DFT results

When VMoO5 (P4/n) is measured, the optical gap is 0.9 eV (direct allowed extrapolation, lower of two edges, photoacoustic spectroscopy). tetragonal VMoO5 (P4/n) (at the r2SCAN+U+rVV10 geometry) was studied in mBJ, where its calculated VBM–CBM gap equals 2.60 eV.